With LDA (VWN), we obtain for TaMoRh₆ [P6̄m2, No. 187] a mean density of states in a window of roughly ±0.2 eV centred on EF of 0.724 states/eV per atom. With DFT-LDA, we obtain for Sr2TeI2 [P-3m1] (+2% biaxial strain in the (0001) plane) a volume per atom of 39.6 A^3/atom. Calculations on Cd₇Se₅Te₂ [R3m, No. 160] with HSEsol yield a calculated Eg (direct) of 0.789 eV. Calculations on ordered NbS₁.₇₅Se₀.₂₅ [Cm, No. 8] with rVV10 yield a bulk modulus B of 51 GPa. With HISS, we obtain for PtTiCu₂ [Cmmm, No. 65] a calculated band gap of 0.00 eV. With r²SCAN, we obtain for MgLaLuSiO₆ [R3, No. 146] (remark: doubtful: two programs disagree under PBEsol) an average electron effective mass of 2.88 m_0. Calculations on YHf₂N₃ [P3̄m1, No. 164] (uniaxial strain ε = +1% along [0001]) with HSE yield a calculated band gap of 0.00 eV. Calculations on Mg₂SrBr₆ [P6̄2m, No. 189] with GGA-PBEsol yield an average electron effective mass of 0.25 m_0. With N12, we obtain for ordered Cd₀.₆Hg₀.₄Te [R3m, No. 160] a volume per atom of 35.0 A^3/atom. Calculations on V₂Al [Cmcm, No. 63] (+3% (010) biaxial strain) with PET-MAD-S 1.6 (machine-learned potential) yield a strain energy of 10.67 meV atom⁻¹ and an average of the two in-plane principal stresses (tension taken as positive) of 4.254 GPa. With r²SCAN, we obtain for Ti₂TaMo₃ [Cmmm, No. 65] (uniaxial strain ε = +2% along [100]) a mean density of states in a window of roughly ±0.2 eV centred on EF of 1.402 states/eV per atom, a strain energy of 1.080 meV atom⁻¹ and a tension-positive uniaxial stress of 1.393 GPa. Calculations on RuCu2Ag [F-43m] with LDA (VWN) yield a magnetization M of 0.30 Bohr magnetons per atom.